With r2SCAN+rVV10, we obtain for SiHCl₃ bound to hydroxylated monoclinic ZrO₂(1̄11), areal density of bridging OH 4.5/nm² (non-dissociative adsorption, θ = 0.75 nm⁻²) (remark: at best metastable, as a reacted form is lower in r2SCAN+rVV10; a bond of the surface opens) a shortest adsorbate–surface Cl–Zr distance of 2.65 Å, a shortest adsorbate–surface Si–O distance of 1.77 Å, a largest Si-Cl bond length change upon adsorption of 0.344 Å and a largest Si-H bond length change upon adsorption of 0.042 Å.